Formula	Space group	System	Theory	Remark	Magnetic moment per atom [μ_B/atom]
MnFePdNi5	Amm2	-	LDA	-	1.2
rhombohedral GdCuO2	R-3m, #166	-	PBEsol	-	1.8
tetragonal Ta2VO6	P42/mnm, #136	biaxially strained by +2% in the (100) plane	r2SCAN+SOC	not the ground state	0.3
tetragonal Cs2FeBrF6	I4/mmm, #139	+2.4% axial strain along [110] at fixed cross-section	HSE06	-	0.5
cubic UAu4Al	F-43m, #216	-	HISS	-	0.5
cubic UPb	Pm-3m, #221	-	PBEsol+SOC	-	1.5
cubic MoF3	Pm-3m, #221	-	LDA	-	0.0
monoclinic V2TaC2	C2/c, #15	with the lattice vectors of Zr2TaC2	r2SCAN+D3(BJ)-ATM	-	0.2
hexagonal LaGdNi4Ga2	P-6m2, #187	-	HSE06	-	0.9
rhombohedral LiFeHfSnO6	R3, #146	with the lattice vectors of LiFeHfTiO6	TASK	-	0.5
Hf4ZrMn5	P4/mmm	-	r2SCAN	-	1.2
trigonal Ba3FeSb2O6	P-3m1, #164	-	PBEsol	-	0.4
tetragonal CaFeIrGe2	I-4m2, #119	biaxially strained by +0.75% in the (100) plane	HSE06	-	0.6
Pt5PdCo6	Immm	+2.4% biaxial strain in the (001) plane, other dimensions held	PBEsol	-	1.1
cubic CrAg3S4	P-43m, #215	-	HSE06	-	0.2
monoclinic ZrVSi2O7	C2, #5	AFM stacking of FM (110) layers	r2SCAN	-	0.0